First-principles data

Task: estimate the GFN1-xTB (tight binding) result for a sheet of MoSSe (+0.5% biaxial strain in its plane) (remark: without LO-TO splitting).
Answer: highest zone-center phonon frequency 374 cm-1

Task: estimate the PET-OMAD-S (machine-learned potential) result for Al₂CS in No. 160 (ε = +2% along [11-20], all other strain components zero).
Answer: energy relative to the unstrained cell 4.131 meV/atom and uniaxial stress, positive in tension 4.197 GPa

Task: estimate the GGA-PBEsol result for K₃PS₄ in No. 121 (remark: doubtful: it includes the strain energy of another functional's geometry).
Answer: formation energy -0.89 eV/atom

Task: estimate the PBE+D3(BJ) result for ordered Ta₀.₅Nb₀.₅S₀.₅Se₁.₅ in No. 156 (biaxially strained by +3% in the (0001) plane).
Answer: energy relative to the unstrained cell 22.71 meV/atom and mean in-plane stress, positive in tension 5.903 GPa

Q: What does GGA-PBE give for a nanosheet of GeSb₂SeTe₃ (εxx = +2%, other strain components zero, x ∥ shortest lattice vector)?
A: The mean distance to the nearest neighbour is 2.932 Å, the height between the outermost atoms is 10.96 Å, the shortest distance from Se to its first shell of neighbours is 2.670 Å and the longest distance from Se to its first shell of neighbours is 2.714 Å.

Task: estimate the GW (G0W0@PBE) result for wurtzite CuH.
Answer: calculated band gap 0.86 eV

Task: estimate the GGA-PBEsol result for thiospinel Co₂NiS₄ (-0.8% [110] uniaxial strain).
Answer: density of states within about 0.4 eV of the Fermi level 0.513 states/eV per atom, energy relative to the unstrained cell 0.456 meV/atom and uniaxial stress, positive in tension -1.201 GPa

Task: estimate the BLYP result for AuSbSn₈ in No. 21 (biaxially strained by +1.5% in the (010) plane) (remark: doubtful: it relaxed to a cell whose proportions differ from the given one's by over 8%).
Answer: calculated band gap 0.00 eV

Task: estimate the GGA-PBEsol result for Heusler LaAu2In in Fm-3m.
Answer: formation energy -0.70 eV/atom

Task: estimate the PET-OMat-S (machine-learned potential) result for SnSi7C4Ge4 in P3m1 (remark: doubtful: it includes the strain energy of another functional's geometry).
Answer: formation energy 0.20 eV/atom

Task: estimate the revPBE result for GeSi₁₁ in No. 115 (biaxially strained by +3.6% in the (001) plane).
Answer: volume 22.0 Å³/atom

Q: What does GGA-PBE give for GeSe in No. 216?
A: The energy relative to the R3m structure is 246.0 meV/atom.

Q: What does GGA-PBE give for Bi₁₂LaOs₄ in No. 204?
A: The density of states within about 0.4 eV of the Fermi level is 0.408 states/eV per atom.

When GaAs (zincblende, F-43m) is measured, the band gap is 1.43 eV.
Task: estimate the DFT-LDA result for wurtzite GaAs in P63mc.
Answer: calculated smallest direct gap 0.260 eV

Task: estimate the r²SCAN result for CuO₂Sn in No. 129.
Answer: density of states within about 0.2 eV of the Fermi level 0.356 states/eV per atom

Q: What does DFT-LDA give for Al₂B₂GaN₅ in No. 8 (-1% [001] uniaxial strain) (remark: doubtful)?
A: The mean electron effective mass is 0.45 m_e.

Q: What does r²SCAN give for BaLaNaO₆Te in No. 216?
A: The volume is 13.7 Å³/atom.

Task: estimate the GGA-PBEsol result for Ti2PbC in P63/mmc (+0.75% biaxial strain in the (0001) plane).
Answer: density of states within about 0.2 eV of the Fermi level 0.537 states/eV per atom, energy relative to the unstrained cell 1.295 meV/atom and mean in-plane stress, positive in tension 2.410 GPa

Q: What does PW91 give for MnP-type NiSi in Pnma (-1.2% uniaxial strain along [001])?
A: The density of states within about 0.2 eV of the Fermi level is 0.268 states/eV per atom, the energy relative to the unstrained cell is 0.369 meV/atom and the uniaxial stress, positive in tension is -1.133 GPa.

Task: estimate the HSE06@PBE result for SrMgH4 in Cmc21.
Answer: calculated band gap 3.75 eV

Q: What does GGA-PBE give for Pb₂S₆ScTa in No. 12 (remark: doubtful)?
A: The hole mass (harmonic mean over directions) is 0.491 m_e.

Q: What does rVV10 give for ordered W₀.₇₅Mo₀.₂₅Se₀.₅Te₁.₅ in No. 6 (biaxially strained by +1% in the (001) plane)?
A: The density of states within about 0.4 eV of the Fermi level is 0.305 states/eV per atom.

Q: What does GGA-PBEsol give for Cu6PAs in P4/mmm?
A: The density of states within about 0.2 eV of the Fermi level is 0.296 states/eV per atom.

Q: What does GGA-PBE give for ordered PbZr₀.₅Ti₀.₅O₃ in No. 99?
A: The formation energy is -2.46 eV/atom.